Zn2BiS (space group R-3m)
functional: PBEsol
remark: without LO-TO splitting
top zone-centre optical mode: 173 cm⁻¹

Mg6In2O (space group P4/mmm)
functional: MACE-MPA-0 (machine-learned potential)
ΔEf: -0.59 eV/atom

tetragonal ordered Ba0.5Ca0.5Te (space group P4/mmm)
functional: MS-B86bl
volume per atom: 39.8 Å3/atom

orthorhombic PdPt5Ag2 (space group Immm), uniaxial [001] strain of +0.8%
functional: r2SCAN
density of electronic states g(E) within roughly 0.2 eV on either side of the Fermi level: 0.859 states/eV per atom
E(ε) − E(0): 0.466 meV per atom
uniaxial stress (tension positive): 1.124 GPa

La6Sb3Se2S (space group C2/m), +3% uniaxial strain along [010]
functional: optB88-vdW
volume per atom: 32.4 Å3/atom

Eu2PdPtGe6 (space group Amm2)
functional: PBEsol
mass density: 8.819 g/cm³
avg. NN distance rNN: 2.609 Å
a-axis length: 6.270 Å
length of lattice vector b: 6.281 Å
cell length c: 9.957 Å
mean distance d_avg of the 17 nearest atoms from the Eu site: 3.362 Å

orthorhombic Cu3TaS2Te2 (space group Cmm2), at 4 GPa
functional: r2SCAN
remark: without LO-TO splitting
top zone-centre optical mode: 407 cm⁻¹

hexagonal AgCuAl2 (space group P63mc)
functional: MACE-MPA-0 (machine-learned potential)
lowest q = 0 optical phonon frequency ν_opt (minus sign if imaginary): 29.07 cm⁻¹